DFT results

Compound, Symmetry, System, Theory, Remark, Result
MgIn, P4/mmm, -, r²SCAN, -, highest phonon frequency ω_max 231 cm^-1; ⟨ωph⟩ 126 cm^-1; equivalent Debye temperature for the first phonon frequency moment 242 K; widest phononic band gap 0 cm^-1; ZPVE 23.5 meV atom⁻¹; cv at 298 K 0.346 J/(g K)
TaW7, Im-3m, at 600 K, r²SCAN, "metallic, and in good metals electrons carry most of the heat; by r2SCAN, their part is 170 W/(m K) at 300 K; the lattice part leaves out scattering by electrons, so may be too high", "lattice contribution to the thermal conductivity 55 W m⁻¹ K⁻¹; lattice thermal conductivity κl in the absence of isotopic disorder 60 W m⁻¹ K⁻¹; lattice thermal conductivity at a grain size of 100 nm 31 W m⁻¹ K⁻¹; lattice heat diffusivity 21 mm²/s; heat capacity at constant volume (Cv) 2.54 MJ/(m³ K); anharmonic linewidth/frequency (heat-capacity-weighted, %) 0.15"